First-principles data

r²SCAN+rVV10 run on wurtzite AlN with Hf on 12.5% of the cation sites and compensating vacancies on 4.17% of the cation sites, stress-free, one quasi-random Al40Hf6N48 cell finished: mean Born effective charge of Al (perpendicular to c) = 2.59 e, mean Born effective charge of Al (along c) = 2.76 e, mean Born effective charge of Hf (perpendicular to c) = 3.55 e, mean Born effective charge of Hf (along c) = 4.13 e, mean Born effective charge of N (perpendicular to c) = -2.61 e, mean Born effective charge of N (along c) = -2.81 e
r²SCAN+rVV10 run on wurtzite AlN co-doped with Be on 2.08% of cation sites and O on 2.08% of anion sites, relaxed lattice parameters and positions (zero stress), one Al47BeN47O SQS, no configurational averaging finished: mean Born effective charge of Al (perpendicular to c) = 2.53 e, mean Born effective charge of Al (along c) = 2.68 e, mean Born effective charge of Be (perpendicular to c) = 1.70 e, mean Born effective charge of Be (along c) = 1.93 e, mean Born effective charge of N (perpendicular to c) = -2.52 e, mean Born effective charge of N (along c) = -2.67 e
r²SCAN+rVV10 run on wurtzite AlN with Be on 4.17% of the cation sites and Hf on 4.17% of the cation sites, stress-free, one quasi-random Al44Be2Hf2N48 cell finished: mean Born effective charge of Al (perpendicular to c) = 2.55 e, mean Born effective charge of Al (along c) = 2.71 e, mean Born effective charge of Be (perpendicular to c) = 1.83 e, mean Born effective charge of Be (along c) = 1.85 e, mean Born effective charge of Hf (perpendicular to c) = 3.37 e, mean Born effective charge of Hf (along c) = 3.90 e
r²SCAN+rVV10 run on wurtzite Al0.67Sc0.33N co-doped with Mg (8.33% of cation sites) and Ti (8.33% of cation sites), relaxed lattice parameters and positions (zero stress), one Al24Sc16Ti4Mg4N48 SQS, no configurational averaging finished: mean Born effective charge of Al (perpendicular to c) = 2.70 e, mean Born effective charge of Al (along c) = 2.80 e, mean Born effective charge of Sc (perpendicular to c) = 3.02 e, mean Born effective charge of Sc (along c) = 3.33 e, mean Born effective charge of Ti (perpendicular to c) = 3.56 e, mean Born effective charge of Ti (along c) = 4.03 e
r²SCAN+rVV10 run on polar orthorhombic (Pca21) ZrO2 with Al on 6.25% of the cation sites, compensating vacancies on 1.56% of the O sites and uncompensated vacancies on 3.12% of the O sites, stress-free, one quasi-random Zr30Al2O61 cell finished: mean Born effective charge of Al = 3.35 e, mean Born effective charge of Zr = 5.19 e, mean Born effective charge of O = -2.66 e
r²SCAN+rVV10 run on wurtzite AlN co-doped with Mg (16.7% of cation sites) and Ti (16.7% of cation sites), (0001) layer biaxially strained by -2%, one Al32Mg8Ti8N48 quasirandom cell, no configurational averaging finished: mean Born effective charge of Al (perpendicular to c) = 2.63 e, mean Born effective charge of Al (along c) = 2.76 e, mean Born effective charge of Mg (perpendicular to c) = 1.87 e, mean Born effective charge of Mg (along c) = 2.04 e, mean Born effective charge of Ti (perpendicular to c) = 3.45 e, mean Born effective charge of Ti (along c) = 3.63 e
r²SCAN+rVV10 run on yttrium-doped wurtzite Al0.75Sc0.25N (8.33% of cation sites), (0001) layer biaxially strained by -2%, one Al32Sc12Y4N48 quasirandom cell, no configurational averaging finished: mean Born effective charge of Al (perpendicular to c) = 2.62 e, mean Born effective charge of Al (along c) = 2.72 e, mean Born effective charge of Y (perpendicular to c) = 3.24 e, mean Born effective charge of Y (along c) = 3.31 e, mean Born effective charge of Sc (perpendicular to c) = 3.04 e, mean Born effective charge of Sc (along c) = 3.22 e
r²SCAN+rVV10 run on yttrium-doped wurtzite Al0.83Sc0.17N (16.7% of cation sites), relaxed lattice parameters and positions (zero stress), one Al32Sc8Y8N48 SQS, no configurational averaging finished: mean Born effective charge of Al (perpendicular to c) = 2.62 e, mean Born effective charge of Al (along c) = 2.71 e, mean Born effective charge of Y (perpendicular to c) = 3.19 e, mean Born effective charge of Y (along c) = 3.34 e, mean Born effective charge of Sc (perpendicular to c) = 3.06 e, mean Born effective charge of Sc (along c) = 3.30 e
r²SCAN+rVV10 run on lutetium-doped wurtzite AlN (16.7% of cation sites), relaxed lattice parameters and positions (zero stress), one Al40Lu8N48 SQS, no configurational averaging finished: mean Born effective charge of Al (perpendicular to c) = 2.58 e, mean Born effective charge of Al (along c) = 2.71 e, mean Born effective charge of Lu (perpendicular to c) = 2.84 e, mean Born effective charge of Lu (along c) = 3.16 e, mean Born effective charge of N (perpendicular to c) = -2.63 e, mean Born effective charge of N (along c) = -2.79 e
r²SCAN+rVV10 run on wurtzite AlN co-doped with Li (16.7% of cation sites) and Ta (16.7% of cation sites), relaxed lattice parameters and positions (zero stress), one Al32Li8Ta8N48 SQS, no configurational averaging finished: mean Born effective charge of Al (perpendicular to c) = 2.65 e, mean Born effective charge of Al (along c) = 2.88 e, mean Born effective charge of Li (perpendicular to c) = 0.91 e, mean Born effective charge of Li (along c) = 0.99 e, mean Born effective charge of Ta (perpendicular to c) = 4.23 e, mean Born effective charge of Ta (along c) = 5.38 e
r²SCAN+rVV10 run on Al-doped m-ZrO2 (space group P21/c), 6.25 cat.% Al, with 1.56% compensating and 1.56% uncompensated vacancies on the O sites, relaxed lattice parameters and positions (zero stress), one Zr30Al2O62 SQS, no configurational averaging finished: mean Born effective charge of Al = 3.35 e, mean Born effective charge of Zr = 5.18 e, mean Born effective charge of O = -2.61 e
r²SCAN+rVV10 run on w-Al0.75Sc0.25N with 12.5% O on the anion sublattice and 4.17% compensating vacancies on the cation sublattice, relaxed lattice parameters and positions (zero stress), one Al34Sc12N42O6 SQS, no configurational averaging finished: mean Born effective charge of Al (perpendicular to c) = 2.60 e, mean Born effective charge of Al (along c) = 2.71 e, mean Born effective charge of Sc (perpendicular to c) = 3.03 e, mean Born effective charge of Sc (along c) = 3.24 e, mean Born effective charge of N (perpendicular to c) = -2.67 e, mean Born effective charge of N (along c) = -2.76 e
r²SCAN+rVV10 run on wurtzite AlN co-doped with Ca (8.33% of cation sites) and Si (8.33% of cation sites), (0001) layer biaxially strained by -1%, one Al40Ca4Si4N48 quasirandom cell, no configurational averaging finished: mean Born effective charge of Al (perpendicular to c) = 2.55 e, mean Born effective charge of Al (along c) = 2.69 e, mean Born effective charge of Ca (perpendicular to c) = 2.18 e, mean Born effective charge of Ca (along c) = 2.22 e, mean Born effective charge of Si (perpendicular to c) = 3.10 e, mean Born effective charge of Si (along c) = 3.31 e
r²SCAN+rVV10 run on wurtzite Al0.67Sc0.33N co-doped with Hf on 2.08% of cation sites and C on 2.08% of anion sites, relaxed lattice parameters and positions (zero stress), one Al31Sc16HfCN47 SQS, no configurational averaging finished: mean Born effective charge of Al (perpendicular to c) = 2.64 e, mean Born effective charge of Al (along c) = 2.75 e, mean Born effective charge of Sc (perpendicular to c) = 3.02 e, mean Born effective charge of Sc (along c) = 3.31 e, mean Born effective charge of Hf (perpendicular to c) = 3.38 e, mean Born effective charge of Hf (along c) = 3.96 e
r²SCAN+rVV10 run on wurtzite AlN co-doped with Be (8.33% of cation sites) and Ti (8.33% of cation sites), relaxed lattice parameters and positions (zero stress), one Al40Be4Ti4N48 SQS, no configurational averaging finished: mean Born effective charge of Al (perpendicular to c) = 2.58 e, mean Born effective charge of Al (along c) = 2.76 e, mean Born effective charge of Be (perpendicular to c) = 1.81 e, mean Born effective charge of Be (along c) = 2.01 e, mean Born effective charge of Ti (perpendicular to c) = 3.40 e, mean Born effective charge of Ti (along c) = 3.93 e
r²SCAN+rVV10 run on Al,Ga-codoped polar orthorhombic (Pca2_1) Hf0.5Zr0.5O2 with Al on 6.25% and Ga on 6.25% of the cation sites and compensating vacancies on 3.12% of the O sites, relaxed lattice parameters and positions (zero stress), one Hf14Zr14Al2Ga2O62 SQS, no configurational averaging (remark: the polar phase is strongly distorted) finished: mean Born effective charge of Al = 3.32 e, mean Born effective charge of Hf = 5.14 e, mean Born effective charge of Zr = 5.24 e, mean Born effective charge of Ga = 3.42 e, mean Born effective charge of O = -2.56 e